Simulation summary

Formula	Case	Method	Remark	Eth (thermochemical, 0 K) [eV]
gas-phase dissociative ionization e⁻ + Si(OMe)3(OPh) → Si(OMe)2(OPh) + OCH3⁺ (rearranged) + 2 e⁻	-	PBE0-D3(BJ)//ωB97X-D3(BJ)	not checked against measurements	12.39
the gas-phase dissociative ionization e⁻ + Rh(allyl)(CO)3 → Rh(CO)3 + allyl⁺ + 2 e⁻	-	PBE0-D3(BJ)//ωB97X-D3(BJ)	not checked against measurements	10.39
gas-phase dissociative ionization e⁻ + YCl2(OiPr) → YCl2⁺ + OiPr + 2 e⁻	-	r²SCAN-D4//ωB97X-D3(BJ)	not checked against measurements	11.46
gas-phase dissociative electron attachment e⁻ + InCl3(py) → InCl2(py)⁻ (as loosely held pieces) + Cl	py: pyridine	PBE0-D3(BJ)//ωB97X-D3(BJ)	not checked against measurements	1.33
gas-phase dissociative electron attachment e⁻ + AlMe3(thf) → AlMe3⁻ + THF	thf: tetrahydrofuran	B2GP-PLYP-D3(BJ)//ωB97X-D3(BJ)	not checked against measurements	1.11
gas-phase dissociative ionization e⁻ + WO2(OH)(OtBu) → WO(OH)(OtBu)⁺ + O + 2 e⁻	-	r²SCAN-D4//ωB97X-D3(BJ)	not checked against measurements	14.35
F⁻ + HfF2(NH2)⁺ ion-pair channel of gas-phase HfF3(NH2) under electron impact	-	B2GP-PLYP-D3(BJ)//ωB97X-D3(BJ)	not checked against measurements	10.74
the gas-phase dissociative ionization e⁻ + TiFCl → TiCl + F⁺ + 2 e⁻	-	B2GP-PLYP-D3(BJ)//ωB97X-D3(BJ)	not checked against measurements	23.79
gas-phase ion-pair formation e⁻ + Rh(MeCp)(C2H4) → Rh(MeCp)⁻ + C2H4⁺ + e⁻	-	r²SCAN-D4//ωB97X-D3(BJ)	not checked against measurements	11.56
gas-phase dissociative ionization e⁻ + GeMe2Br → GeMe2 + Br⁺ + 2 e⁻	-	ωB97M-V//ωB97X-D3(BJ)	not checked against measurements; a structure keeps a stray imaginary mode	14.16
F⁻ + TeH⁺ ion-pair channel of gas-phase TeHF under electron impact	-	ωB97M-V//ωB97X-D3(BJ)	not checked against measurements	9.08
the gas-phase ion-pair formation e⁻ + Ta(OEt) → Ta⁺ + OEt⁻ + e⁻	-	r²SCAN-D4//ωB97X-D3(BJ)	not checked against measurements; an atom's spin-orbit lowering may be too small	10.04
gas-phase DEA reaction AsH(CF3) + e⁻ → As(CF3) + H⁻	-	B2GP-PLYP-D3(BJ)//ωB97X-D3(BJ)	not checked against measurements	2.35
the gas-phase dissociative electron attachment e⁻ + BI → B + I⁻	-	CCSD(T)//ωB97X-D3(BJ)	not checked against measurements	0.41
the gas-phase ion-pair formation e⁻ + Sn(NHMe)(NEtMe) → Sn(NEtMe)⁻ + NHMe⁺ (rearranged) + e⁻	-	ωB97M-V//ωB97X-D3(BJ)	not checked against measurements	8.19
the gas-phase dissociative ionization e⁻ + AlH2(OiPr) → AlH(OiPr)⁺ + H + 2 e⁻	-	ωB97M-V//ωB97X-D3(BJ)	not checked against measurements	10.21